Q: What does r2SCAN+rVV10 give for the etch step *GaF + HF(g) → *GaF-F + H (on 1 As) (HF splitting its H-F bond; once the site has reacted with 1 HF) on bare In0.5Ga0.5As(110) (1.46 nm² cell) (remark: the alloy is an ordered stand-in)?
A: The Ga-F distance at the transition state (a bond that the reaction forms) is 1.96 Å, the scissile F–H bond length in the transition structure is 1.24 Å and the TS imaginary frequency (lower bound) is 492 1/cm.